tetragonal SnZrO₃ [P4mm], ε_[110] = -0.5%, uniaxial
functional: WC
calculated lowest direct bandgap: 2.096 eV

trigonal HgInTeI [P3m1]
functional: DFT (LDA)
calculated lowest direct bandgap: 0.565 eV

trigonal VTi₂Si₂C₅ [P3m1]
functional: DFT-PBEsol
V/N: 12 Å³/atom

trigonal ordered ZnPbS₀.₅Se₁.₅ [P3m1]
functional: DFT-PBEsol
E_f: -0.5 eV per atom

Fe3CoPd4 [C2/m]
functional: DFT-PBEsol
V/N: 13 Å³/atom

In6AlAs6P [R3m], -3% biaxial strain in the (0001) plane, other dimensions held
functional: DFT (r2SCAN)
E(ε) − E(0): 24.79 meV/atom
mean in-plane stress σ_∥ (positive = tensile): -5.149 GPa

rhombohedral MgPb₃SnTe₅ [R3m], R3m configuration, 21% heteroatomic pairs
functional: DFT-PBEsol
V/N: 31 Å³/atom

SrTlB2O6 [R-3]
functional: MACE-MPA-0 (machine-learned potential)
incompressibility: 72 GPa